Calculated properties

ordered Sb2Se1.5Te1.5, 2D slab, +3% biaxial strain in its plane | HSE06@PBE | electron affinity 5.05 eV
CdO2Sn, 2D slab | DFT-PBE (remark: doubtful) | electron affinity 2.01 eV
Bi2S3, 2D slab | SCAN | electron affinity 5.40 eV
ZnBi2S4, sheet | WC | electron affinity 4.89 eV
GaAlO3, sheet | PBEsol+SOC (remark: doubtful) | electron affinity 6.93 eV
GeSSe2TeZn3, 2D slab | PBE+rVV10L | electron affinity 3.68 eV
SnPtSe4, sheet | DFT (LDA) | electron affinity 4.85 eV
BiSbTe3, 2D slab, +1.5% uniaxial strain in its plane, at right angles to a shortest lattice vector | DFT (LDA) | electron affinity 3.99 eV
GaIn5Se2Te4, 2D slab, +1% biaxial strain in its plane | DFT-PBE | electron affinity 4.00 eV
ordered MoTe1.5S0.5, 2D slab, +1.2% biaxial strain in its plane | DFT-PBEsol (remark: doubtful) | electron affinity 3.74 eV
PtTe2, 2D slab, +2% biaxial strain in its plane | optB88-vdW | electron affinity 4.20 eV
GeSe, 2D slab, on the lattice of GeS | DFT-r2SCAN | electron affinity 3.37 eV